First-principles data

Task: estimate the r2SCAN result for scheelite-type CaMoO4 (space group I41/a).
Answer: orientationally averaged effective hole mass (harmonic average) 2.114 mₑ